SevenNet-0 (machine-learned potential) gives Zn5MnZr2Hf4 (Cm) a volume per atom of 17.9 Å³/atom. r2SCAN meta-GGA gives Bi2MgCa (P4/nmm) a volume per atom of 30.0 Å³/atom.